DFT results

| formula | symmetry | method | field gradient Vzz (Y) [×10²¹ V/m²] | field gradient's asymmetry (Y) | field gradient Vzz (V) [×10²¹ V/m²] | field gradient's asymmetry (V) | quadrupole coupling size (V) [MHz] | highest NQR line (V) [MHz] |
|---|---|---|---|---|---|---|---|---|
| YV$_{2}$Co$_{10}$ | Immm, orthorhombic | r²SCAN | 2.46 | 0.53 | -1.67 | 0.61 | 2.10 | 0.433 |